First-principles data

r²SCAN+U predicts that monoclinic RaMnOsO6 (space group C2) has a size of the spin moment per manganese atom with spin-orbit interaction included of 2.53 μ_B and a size of the spin moment per osmium atom with spin-orbit interaction included of 0.76 μ_B.
r²SCAN+U gives SrBiFeO4 (space group P21/m) a size of the spin moment per iron atom with spin-orbit interaction included of 3.69 μ_B and a size of the spin moment per oxygen atom with spin-orbit interaction included of 0.16 μ_B.
r²SCAN+rVV10 predicts that monoclinic MnTh2Se5 (space group C2/c) has a size of the spin moment per manganese atom with spin-orbit interaction included of 4.30 μ_B.
r²SCAN gives triclinic CoPt4Cu5 (space group P-1) a size of the spin moment per cobalt atom with spin-orbit interaction included of 2.25 μ_B and a net spin magnetisation including spin-orbit coupling of 2.75 μB per formula unit.